At the r2SCAN+rVV10 level, the reaction AsHC(CH3)3* → AsH2* + CH2C(CH3)2(g) (β-hydride elimination; the group's β H atom goes to the As atom that bore the alkyl) at the two atoms of one dimer (Si-AsHC(CH3)3 and Si-H) on 2×1-reconstructed Si(001), otherwise H-terminated (surface supercell of 2.36 nm²) (remark: a structure isn't fully relaxed; the saddle may be that of another motion) shows a TS distance between the H and As atoms that become bonded of 3.18 Å, a transition-state interatomic distance of the C–H bond broken in the reaction of 1.10 Å, a TS bond length of the shorter of the two As–C bonds that are cleaved of 3.61 Å, a TS bond length of the longer of the two As–C bonds that are cleaved of 3.84 Å and a lower-bound estimate of the transition structure's imaginary frequency of 896 cm⁻¹.

According to DFT (r2SCAN), the carbon–aluminum complex (CO–AlHf) in ordered Hf₀.₅Zr₀.₅O₂ (Pc) (polar orthorhombic phase, Hf and Zr in alternate (001) planes, charge 0, at a 3-fold site of O, C1 symmetry, local vibrational mode: the highest of 2, shared by the defect's C and Al) (remark: its lab check passed, but had no case like this) has a ¹²C→¹³C isotope shift of the harmonic frequency for the defect's C atom of -18.6 cm⁻¹.

At the ωB97M(2) with measured sublimation enthalpies and rev-vdW-DF2's formation energy of the solid level, the overall reaction MoI₄(g) + 4 SiH₃Cl(g) = MoSi₂(s) + 2 SiCl₂(g) + 6 H₂(g) + 2 I2(g) (remark: the same calculation in ωB97M-V missed its lab check) shows a 298 K reaction enthalpy of 1.87 eV.

At the RPBE//rev-vdW-DF2 level, CCO(ads) → C2(ads) + O(ads) on Rh(211) at a CHC precoverage of 3.7 nm⁻² (A = 1.07 nm²) (remark: not checked against measurements) shows a ΔE of reaction with adsorbates at infinite separation of 1.47 eV.

According to RPBE, Ni diffusion along the Cu(111)/β-Si₃N₄(0001) coincidence interface (commensurate 9:1 interface supercell, rotated 0°, Si₃N₄ strained -0.3%/-0.3%) (remark: the same calculation in r2SCAN missed its lab check; an idealized interface) has an energy of substitutional Ni relative to the lowest-energy Ni configuration there of 0.00 eV, an E(Ni_Cu + V_Cu pair) − E(most stable Ni state there) of 0.66 eV and a relative energy of the Ni interstitial or interstitialcy, referenced to the most stable Ni state there of 0.29 eV.

At the LAK on r2SCAN geometries level, Mo-doped α-Ga₂O₃ (R-3c) with 6.25% of the Ga sites substituted (2.6×10²¹ cm⁻³) (neutral dopants in a periodic supercell, undoped r2SCAN lattice parameters, without SOC) (remark: not checked against measurements) shows a zone-folding-corrected conduction-band group velocity relative to the undoped band's, at the Fermi level that one electron per dopant would give of 0.83, an unfolded conduction-band spectral weight at the Fermi level expected for one electron per dopant of 75 %, a site-projected CB weight on Mo (at the filling level for 1 electron/dopant) of 14 % and a percentage contribution of the replaced atom to the undoped conduction band, at the level it would fill to if each dopant gave one electron of 3.3 %.

According to PBE0-D3(BJ)//ωB97X-D3(BJ), the protonolysis reaction MoO₂(CH₃O)Cl(g) + CH₃OH(g) → MoO₂(CH₃O)₂(g) + HCl(g) (remark: the same calculation in ωB97M-V missed its lab check on activation energies) has a 298 K activation enthalpy for the singlet channel measured from the separated-reactant asymptote of 19.6 kJ mol⁻¹.

At the TASK level, interstitial H near the interface of HfO2 on GaAs(110) (6.2 Å into the GaAs from interface 2, the lower (110) face of GaAs against HfO2, bonded to 1 As + 1 Ga at charge +1, bonded to 1 Ga at charge -1) (remark: one site in one model; its depth differs with its charge; the same calculation in HSE06 missed its lab check) shows a Hubbard U of the defect level, U_eff, with q = 0 as the middle charge state of -1.04 eV.

At the DFT (r2SCAN) level, Zr migration by the vacancy mechanism in Ta2N (P-31m) (on Ta's site, paired with a vacancy of Ta) (remark: not checked against measurements; activation energies built on it missed their lab check) shows a migration barrier within the (001) plane of 3.67 eV, an upper bound on the 3D migration barrier of 4.38 eV and a highest transition-state energy among the impurity hops, referenced to the ground-state impurity–vacancy complex of 3.12 eV.

At the DFT (r2SCAN) level, a selenium-for-oxygen substitution (SeO) in YAG (Y₃Al₅O₁₂) shows a no. of unpaired e⁻ (charge +6) of 0.0, a no. of unpaired e⁻ (charge +4) of 0.0, a no. of unpaired e⁻ (charge +2) of 0.0, a no. of unpaired e⁻ (charge +1) of 1, a no. of unpaired e⁻ (charge 0) of 0.0 and a μ_Se in the PAW sphere at defect charge state q = +1 of 0.38 Bohr magnetons.

According to r2SCAN+rVV10, the etch step (*N)2SiF2 + HF(g) + NH3(g) → (*N)SiF3 + *NH + NH3(g) (HF breaking the Si-N back bond, with NH3 as the proton's relay; once the site has reacted with 1 HF; the site also has a dative bond to *NH2) on β-Si₃N₄(0001) with 6.0 × 10^14 cm⁻² NH₂ and 6.0 × 10^14 cm⁻² NH (cell area 1.50 nm²) has a zero-point correction to the activation barrier from the adsorbed state of 0.02 eV, a difference in zero-point vibrational energy between the transition state and the separated reactants of 0.19 eV, a zero-point correction to the co-adsorption energy of both molecules before reaction of 0.16 eV and a ZPE correction to the reaction energy (separated reactants → separated products) of 0.15 eV.

At the LC-ωPBE level, the •Si≡C3 defect near the Al₂O₃/4H-SiC(0001) interface (0.8 Å into the 4H-SiC from interface 1, the Si face, (0001), of 4H-SiC against Al2O3, total charge 0, reaction: Si• + HCl → Si-Cl + H) (remark: one path at one site in one model; not checked against measurements) shows a reaction energy for infinitely separated reactants and products of 0.13 eV.